formula	case	functional	remark	change in the cell's dipole moment on adsorption (positive if its positive end points outward) [e Å]	zero-point correction to the adsorption energy [eV]	harmonic entropy of adsorption (250 °C, 1 bar) [J/(mol K)]
amorphous SiO₂ with 4.1 OH per 100 Å² of surface	HfCl4 adsorbed, 1.45 nm² surface unit cell	r2SCAN+rVV10	one patch of a glass that a learned potential made; the slab has a lower form	-0.67	0.04	-182
Si(100)-(2×1), with one H on each dimer atom	tricarbonyl(cycloheptatriene)molybdenum adsorbed, 1.18 nm² cell	r2SCAN+rVV10	-	0.30	0.01	-188
amorphous WO₃ with 4.1 × 10¹⁴ OH/cm² (model of W native oxide)	(1,3-cyclohexadiene)(p-cymene)ruthenium adsorbed, 1.46 nm² surface unit cell	r2SCAN+rVV10	an electron probably moves on adsorption; one patch of a glass that a learned potential made; the adsorbed molecule is an ion	0.97	0.05	-204
wurtzite CoO(0001) with 5.7 bridging OH per nm² (a model of cobalt's native oxide)	acetic acid adsorbed, 1.40 nm² cell	r2SCAN+rVV10	-	-0.03	0.02	-174